- bare m-ZrO2(-111) surface, intact adsorbed CHF3, adsorbed at a surface density of 0.75 × 10¹⁴ per cm²: r²SCAN on r²SCAN+rVV10 geometries adsorbate-induced VL shift vs. the surface before adsorption -0.06 eV
- clean bixbyite In2O3(111) surface, intact adsorbed SiMe3(NMe2), adsorbed at a surface density of 0.56 × 10¹⁴ per cm²: r²SCAN on r²SCAN+rVV10 geometries adsorbate-induced VL shift vs. the surface before adsorption -0.60 eV
- hydroxylated (0001) slab of wurtzite ZnO (bridging OH: 5.6 nm⁻²), adsorbed product of the step OH* + AcOH → OAc* + H2O, adsorbed at a surface density of 0.92 × 10¹⁴ per cm²: r²SCAN on r²SCAN+rVV10 geometries (remark: the slab has an unscreened polarization field; the product may have lower forms) adsorbate-induced VL shift vs. the surface before adsorption 0.61 eV
- bare monoclinic HfO2(-111), reacted EtCOOH (split into C3H5O2 (on Hf) and H (on O)), coverage 0.76 per nm²: r²SCAN on r²SCAN+rVV10 geometries (remark: other products may be lower) adsorbate-induced VL shift vs. the surface before adsorption -0.54 eV